H-precovered 4H-SiC(000-1) surface with bilayer steps, bare only where the reaction needs open sites, reaction CH3* + H* → CH4(g) (recombinative desorption) at two neighbouring atoms of a step's edge (Si-CH3 and Si-H), 2.62 nm² simulation cell; transition-state theory on ωB97M-V//r2SCAN+rVV10 (remark: r2SCAN+rVV10 missed its lab check on barriers; a spin crossing wasn't calculated; a state with two lone dangling bonds may have a lower, spin-polarized form); log10 of k in 1/s for the activated step at a temperature of 1100 °C -0.2; log10 of k in 1/s for the activated step at a temperature of 1350 °C 1.9; log10 of k in 1/s for the activated step at a temperature of 1600 °C 3.5
silica (SiO<sub>2</sub>), primary knock-on oxygen atom, α-quartz structure, PKA coordinated by 2 Si, 180-atom supercell, T = 0 K, recoil direction ~3° from [11-20] and 22° from the direction to a bonded neighbor, impact parameter 0.3 Å to the O atom 4.9 Å ahead, single trajectory at a PKA energy of 39.1 eV; RPBE on r2SCAN geometries (remark: not checked against measurements); E<sub>stored</sub> (relaxed defect configuration) 5.98 eV
gas-phase ion-pair formation e⁻ + AlH(SiMe3) → Al(SiMe3)⁺ + H⁻ + e⁻; CCSD(T)//ωB97X-D3(BJ) (remark: not checked against measurements); E<sub>th</sub> (thermochemical, 0 K) 8.21 eV
Pca2_1 HfO<sub>2</sub> (100) slab in vacuum (6 cation layers), polar axis c, 1×2 cell, bare, doped with 2 La for Hf and 1 O vacancy per 51 Å² cell, dopants in the middle layers; PBEsol on r2SCAN+rVV10 geometries (remark: not checked against measurements; the doped film is only metastable); energy of solution of lanthanum from hexagonal La<sub>2</sub>O<sub>3</sub>, forming monoclinic HfO<sub>2</sub> 0.855 eV per La; unsigned change in vacuum-level step relative to the undoped film 0.73 eV
rutile TiO<sub>2</sub> with 2 Al_Ti and 1 V_O per 8-f.u. cell, (100) film, biaxial strain ε = +1%, minimum-energy configuration among those sampled, P1; r2SCAN+rVV10 (remark: not checked against measurements); O contribution to the valence band maximum 0.98; CBM Ti fraction 0.89; CBM O fraction 0.09
c-silicon, point defect Li<sub>i</sub>, q = +1; PBEsol (partly with r2SCAN force constants) + T-matrix (remark: not checked against measurements); phonon-scattering resonance frequency f<sub>res</sub> 6.4 THz
zincite (zinc oxide), vanadium substitutional on Zn, +3 charge state, 1 × 10²⁰ defects per cm³, excluding scattering by free carriers, isotropic average; PBEsol (partly with r2SCAN force constants) + T-matrix and Boltzmann transport (remark: the same calculation in r2SCAN missed its lab check on dopants that give free carriers; the defect's scattering is probably a little low); LTC at room temperature with the defect modelled solely by changes in interatomic force constants 25.4 W/m-K
gaseous SO2H2, name: dihydridodioxosulfur; binary-encounter-Bethe (BEB) theory on Hartree-Fock orbitals with an ωB97M-V threshold (remark: not checked against measurements); total electron-impact ionization cross section Q<sub>ion</sub>(15 eV) 0.265 Å²; total electron-impact ionization cross section Q<sub>ion</sub>(20 eV) 1.20 Å²; total electron-impact ionization cross section Q<sub>ion</sub>(30 eV) 3.06 Å²; total electron-impact ionization cross section Q<sub>ion</sub>(50 eV) 4.97 Å²; total electron-impact ionization cross section Q<sub>ion</sub>(70 eV) 5.65 Å²; total electron-impact ionization cross section Q<sub>ion</sub>(100 eV) 5.82 Å²
beta-gallium oxide (space group C2/m), point defect Er<sub>Ga</sub>, neutral defect on the octahedrally coordinated Ga site; GGA-PBEsol; on-site force constant of Er along the softest direction 14.1 eV/Å²; middle eigenvalue of the on-site force-constant matrix of Er 19.8 eV/Å²; largest eigenvalue of the on-site force-constant matrix of Er 22.8 eV/Å²
hydrogenated amorphous silicon, with 10% H (modelled as H12Si108), reaction Si-Si + NH3 → Si-NH2 + H-Si of one molecule with one Si-Si bond, at one 2.36 Å bond picked as typical, with the attacked Si bonded to 4 Si, and the leaving Si to 4 Si at angles of 88°, 102° and 111° to the bond; r2SCAN+rVV10 (remark: a learned potential made the glass; a higher saddle may lie on the way); calculated zone-centre energy gap of the cell at the reaction's saddle point 1.20 eV
amorphous indium gallium zinc oxide with an atomic ratio of In:Ga:Zn = 2:1:1, Zn atom (neighbours O at 1.89, 1.94 and 1.98 Å; H at 1.67 Å; nearest metal Zn at 2.99 Å; 1.67 Å from the defect) at an O vacancy holding one H (charge -1; as H on metal; the missing O was bonded to 3 In and 1 Zn; nearest metals Zn at 1.8 Å, In at 2.2 Å, In at 2.7 Å, In at 2.8 Å and In at 3.4 Å); LAK on r2SCAN geometries (remark: such values missed their lab check; a learned potential made the glass; it may ionize in a larger cell; metals trap two of the electrons, and in HSE06 such forms are almost never as stable as charge +1); ⁶⁷Zn NQCC (C_Q) 14.1 MHz; asymmetry parameter of the nuclear quadrupole interaction 0.62
[Ga(H<sub>2</sub>O)<sub>6</sub>]3+ + F- = [GaF(H<sub>2</sub>O)<sub>5</sub>]2+ + H<sub>2</sub>O (aqueous); LC-ωPBE-D3(BJ)/SMD//B3LYP-D4 with no outer waters (remark: the same calculation in ωB97M-V/SMD missed its lab check; the method's mean absolute error on like measurements is 8.8 log units); decadic logarithm of the complexation constant at 25 °C 22.6